First-principles data

With transition-state theory on RPBE//r2SCAN+rVV10, we obtain for the etch step (*Ge)(*Si)(*SiCl)GeCl + Cl(g) → (*Ge)(*SiCl)GeCl2 + *Si• (Cl• breaking the Ge-Si back bond, from the Ge side) on (100)-(2×1) Si0.5Ge0.5 with one Cl on each dimer atom (at a site where one Ge atom starts bonded to Cl at 2.16, Si at 2.41, Si at 2.47, Ge at 2.44 Å, 1.22 nm² cell) (remark: r2SCAN+rVV10 missed its lab check on barriers; its electronic state is in doubt; one random arrangement of the alloy; other bonds change too; semilocal DFT tends to lower or remove radicals' barriers; the saddle may be that of another motion; without the halogen atom's spin-orbit coupling) a log10 of the reaction rate per free site (s⁻¹) from the gas at 1 Torr and 25 °C of 0.3, a log10 of the reaction rate per free site (s⁻¹) from the gas at 1 Torr and 250 °C of 1.8 and a log10 of the reaction rate per free site (s⁻¹) from the gas at 1 Torr and 600 °C of 2.6.